With r2SCAN, we obtain for an In atom (bonded to 5 O at 2.04 to 2.21 Å) in amorphous In-Ga-Zn oxide (In:Ga:Zn = 3:1:1) (defect-free, quenched sample 6) (remark: such values missed their lab check, which had only other elements; a learned potential made the glass) an indium-115 quadrupolar coupling C_Q of 152 MHz and an electric field gradient asymmetry parameter of 0.56.